We ran PET-OMAD-S (machine-learned potential) on PbSi5C2 (Amm2) and found that its formation energy from the elements is 0.45 eV per atom.
We ran DFT-LDA on Ga5PAs3Sb (Imm2) and found that its formation energy from the elements is -0.29 eV per atom.